crystal, space group, functional, average volume per atom [Å³ per atom]
monoclinic AsSb3Se6, P21/m, r²SCAN+D3(BJ), 28